Computed values

Calculations on one adsorbed Rh atom on an Cu(100) substrate with r2SCAN+rVV10 yield a distance to the nearest Cu atom (at the easiest hop's saddle) of 2.32 Å, a height above the clean surface's outermost atom (at the easiest hop's saddle) of 1.73 Å, a Bader charge (at the easiest hop's saddle) of -0.15 e and a magnitude of its Hirshfeld spin moment (at the easiest hop's saddle) of 1.11 μB.